Hf6N (space group P-31m, #162), dilute-limit Cu incorporation by DFT-r2SCAN → heat of solution of Cu 1.60 eV, heat of solution of Cu at saturation 2.14 eV, change of volume by one atom of Cu -7.3 Å³, excess of the heat at saturation over that from the element 0.54 eV
Ti3GaC2 (space group P63/mmc, #194), dilute-limit Cu incorporation by DFT-r2SCAN → heat of solution of Cu 0.69 eV, heat of solution of Cu at saturation 0.72 eV, change of volume by one atom of Cu -0.5 Å³, excess of the heat at saturation over that from the element 0.03 eV
V4SiC2 (space group Cmcm), dilute Cu solute by DFT-r2SCAN → heat of solution of Cu 0.03 eV, heat of solution of Cu at saturation 0.03 eV, change of volume by one atom of Cu 0.3 Å³, excess of the heat at saturation over that from the element 0.00 eV
FeCo2B (space group Pnma, #62), dilute-limit Cu incorporation by DFT-r2SCAN → heat of solution of Cu 0.30 eV, heat of solution of Cu at saturation 0.30 eV, change of volume by one atom of Cu -0.3 Å³, excess of the heat at saturation over that from the element 0.00 eV
Ta5W4 (space group I4/mmm, #139), dilute-limit Cu incorporation by DFT-r2SCAN → heat of solution of Cu 0.98 eV, heat of solution of Cu at saturation 0.98 eV, change of volume by one atom of Cu -2.5 Å³, excess of the heat at saturation over that from the element 0.00 eV
cubic Laves phase TiCr2, dilute-limit Cu incorporation by DFT-r2SCAN → heat of solution of Cu 0.77 eV, heat of solution of Cu at saturation 1.12 eV, change of volume by one atom of Cu 0.4 Å³, excess of the heat at saturation over that from the element 0.35 eV
Hf3AlC (space group Cmcm), dilute Cu solute by DFT-r2SCAN → heat of solution of Cu -0.15 eV, heat of solution of Cu at saturation 0.31 eV, change of volume by one atom of Cu -3.4 Å³, excess of the heat at saturation over that from the element 0.46 eV
Co7Ni (space group Fm-3m, #225), dilute-limit Cu incorporation by DFT-r2SCAN → heat of solution of Cu 0.35 eV, heat of solution of Cu at saturation 0.35 eV, change of volume by one atom of Cu 0.6 Å³, excess of the heat at saturation over that from the element 0.00 eV